tantalum trialuminide (TaAl$_3$) in C2/m, no. 12 by r2SCAN -> net magnetization 0.00 μB/atom
Ba$_8$Zr$_7$WO$_{24}$ in Pm$\bar{3}$m, no. 221 by r2SCAN0 -> net magnetization 0.00 μB/atom
Bi4As3S in Pm by r2SCAN+rVV10 -> net magnetization 0.00 μB/atom
Ge2Te3 in R-3 by r2SCAN+rVV10 -> net magnetization 0.00 μB/atom
mercurous nitrate (HgNO$_3$) in P2$_1$, no. 4 by r2SCAN -> net magnetization 0.00 μB/atom
MgZrN$_2$ in I4$_1$/amd, no. 141 by LDA -> net magnetization 0.00 μB/atom
Hf$_2$Sb$_3$Te in P4mm, no. 99 by r2SCAN+rVV10 -> net magnetization 0.00 μB/atom
Mg3ZnS4 in P-43m by r2SCAN -> net magnetization 0.00 μB/atom
Eu$_3$SnO in Pm$\bar{3}$m, no. 221 by r2SCAN -> net magnetization 4.20 μB/atom
ScInTe$_3$ in Cmc2$_1$, no. 36 by rev-vdW-DF2 -> net magnetization 0.00 μB/atom
HfIn in P4/mmm by r2SCAN -> net magnetization 0.00 μB/atom
SbTe$_2$ in P$\bar{3}$m1, no. 164 by rev-vdW-DF2 -> net magnetization 0.00 μB/atom
Nb2NiP in P21/m by r2SCAN -> net magnetization 0.00 μB/atom
Ag18Bi5RhSe18 in P1 by HSEsol -> net magnetization 0.00 μB/atom
tetragonal Mn$_3$Ge by r2SCAN -> net magnetization 0.29 μB/atom; vs experiment: saturation moment per atom 0.23 μB (D0_22, 298 K, composition Mn3.4Ge)
KTlCO$_3$ in P$\bar{3}$m1, no. 164 by r2SCAN+rVV10 -> net magnetization 0.00 μB/atom
HoCuAl in P$\bar{6}$2m, no. 189 by r2SCAN (remark: 4f moments left out) -> net magnetization 0.00 μB/atom; vs experiment: saturation moment per atom 2.86 μB (Fe2P type, printed per rare-earth atom)
TiPd3Al in Cmcm by r2SCAN -> net magnetization 0.00 μB/atom
LuGaGe$_2$ in P4/mmm, no. 123 by r2SCAN -> net magnetization 0.00 μB/atom
CeNiPb in Pnma, no. 62 by r2SCAN -> net magnetization 0.00 μB/atom
MnGe$_{53}$ in F$\bar{4}$3m, no. 216 by r2SCAN -> net magnetization 0.06 μB/atom
Co$_3$Si$_2$ in P$\bar{3}$m1, no. 164 by r2SCAN -> net magnetization 0.00 μB/atom
Fe$_4$Si in I4/m, no. 87 by r2SCAN -> net magnetization 2.01 μB/atom
Dy$_3$Au$_3$As$_4$ in I$\bar{4}$3d, no. 220 by r2SCAN (remark: 4f moments left out) -> net magnetization 0.00 μB/atom
GaHf$_{23}$N$_{12}$ in Pmm2, no. 25 by r2SCAN -> net magnetization 0.00 μB/atom
Mn3GaN in R-3m by revTPSS -> net magnetization 0.00 μB/atom
Ti$_2$SnO$_6$ in P$\bar{3}$1m, no. 162 by r2SCANh -> net magnetization 0.00 μB/atom
SrAl2Te2Se2 in Cccm by r2SCAN+rVV10 -> net magnetization 0.00 μB/atom
LaCu$_2$ in P6/mmm, no. 191 by r2SCAN -> net magnetization 0.00 μB/atom
Nd$_6$OsTe$_2$ in P$\bar{6}$2m, no. 189 by r2SCAN+rVV10 (remark: 4f moments left out) -> net magnetization 0.00 μB/atom
Mg$_2$Pd$_3$Au in Cmmm, no. 65 by r2SCAN+rVV10 -> net magnetization 0.00 μB/atom
TaMnGe in P$\bar{6}$2m, no. 189 by r2SCAN (remark: the magnetic order is undecided) -> net magnetization 0.27 μB/atom